Ru at the Σ3 (112)[11̄0] CTB in BCC W, substituting for W, 2.71 solute atoms per nm² / r2SCAN + Landauer transport (remark: this method missed its lab check on pure metals' clean boundaries; the functionals differ widely on the added resistance; may not be converged) / specific resistance added to the clean boundary's: 0.084 fΩ m² / specific resistance: 1.08 fΩ m² / mean electron reflection probability: 47.5 % / Landauer conductance per area: 0.4399 ×10¹⁵ S/m²
W solute at the Σ9 (221)[11̄0] STGB in fcc Rh, substituting for Rh, 4.62 solute atoms per nm² / LAK + Landauer transport (remark: the same calculation in r2SCAN missed its lab check on pure metals' clean boundaries; may not be converged) / specific resistance added to the clean boundary's: 0.221 fΩ m² / specific resistance: 0.617 fΩ m² / mean electron reflection probability: 58.4 % / Landauer conductance per area: 0.9465 ×10¹⁵ S/m²
Al substituting for Cu at the Σ5 (310)[001] symmetric tilt grain boundary in θ-CuAl2, 2.2 solute atoms per nm² / LAK + Landauer transport (remark: the same calculation in r2SCAN missed its lab check on pure metals' clean boundaries; may include another fault beside the boundary; the solute hardly binds there; the solute's site lies off the boundary plane; may not be converged) / specific resistance added to the clean boundary's: 0.088 fΩ m² / specific resistance: 0.612 fΩ m² / mean electron reflection probability: 35.7 % / Landauer conductance per area: 0.5841 ×10¹⁵ S/m²
W solute at the Σ9 (114)[11̄0] STGB in fcc Ir, substituting for Ir, 3.19 solute atoms per nm² / LAK + Landauer transport (remark: the same calculation in r2SCAN missed its lab check on pure metals' clean boundaries; a lower structure may exist; may not be converged) / specific resistance added to the clean boundary's: 0.175 fΩ m² / specific resistance: 0.745 fΩ m² / mean electron reflection probability: 60.1 % / Landauer conductance per area: 0.8065 ×10¹⁵ S/m²
Sc at the bcc Mo Σ5(001) twist boundary, substituting for Mo, 2.01 solute atoms per nm² / LAK + Landauer transport (remark: the same calculation in r2SCAN missed its lab check on pure metals' clean boundaries; may not be converged) / specific resistance added to the clean boundary's: 0.15 fΩ m² / specific resistance: 1.33 fΩ m² / mean electron reflection probability: 61.5 % / Landauer conductance per area: 0.4606 ×10¹⁵ S/m²
N-decorated Σ13 [001](510) symmetrical tilt boundary in fcc copper, interstitial, 3.07 solute atoms per nm² / r2SCAN + Landauer transport (remark: this method missed its lab check on pure metals' clean boundaries; may not be converged) / specific resistance added to the clean boundary's: 0.408 fΩ m² / specific resistance: 0.520 fΩ m² / mean electron reflection probability: 37.0 % / Landauer conductance per area: 0.7114 ×10¹⁵ S/m²
Cl at the symmetric tilt GB in hcp Ru with boundary plane (101̄3) and tilt axis [12̄10], substituting for Ru, 1.5 solute atoms per nm² / r2SCAN + Landauer transport (remark: this method missed its lab check on pure metals' clean boundaries; may not be converged) / specific resistance added to the clean boundary's: 0.099 fΩ m² / specific resistance: 0.418 fΩ m² / mean electron reflection probability: 42.4 % / Landauer conductance per area: 1.015 ×10¹⁵ S/m²
Zn at the Σ11 (113) symmetric tilt boundary about [11̄0] in fcc Al, substituting for Al, 7.56 solute atoms per nm² / r2SCAN + Landauer transport (remark: this method missed its lab check on pure metals' clean boundaries; may not be converged) / specific resistance added to the clean boundary's: 0.062 fΩ m² / specific resistance: 0.409 fΩ m² / mean electron reflection probability: 37.0 % / Landauer conductance per area: 0.9051 ×10¹⁵ S/m²
Sn substituting for Al at the Σ3 (111)[11̄0] symmetric tilt grain boundary in CsCl-type RuAl, 3.24 solute atoms per nm² / r2SCAN + Landauer transport (remark: this method missed its lab check on pure metals' clean boundaries; may not be converged) / specific resistance added to the clean boundary's: -0.4 fΩ m² / specific resistance: 1.11 fΩ m² / mean electron reflection probability: 60.5 % / Landauer conductance per area: 0.5470 ×10¹⁵ S/m²
W-substituted Σ5 (210)[001] STGB (Ni site) of CsCl-type NiAl, 2.73 solute atoms per nm² / LAK + Landauer transport (remark: the same calculation in r2SCAN missed its lab check on pure metals' clean boundaries; the solute changed the boundary's structure; may not be converged) / specific resistance added to the clean boundary's: 0.437 fΩ m² / specific resistance: 1.29 fΩ m² / mean electron reflection probability: 56.6 % / Landauer conductance per area: 0.4396 ×10¹⁵ S/m²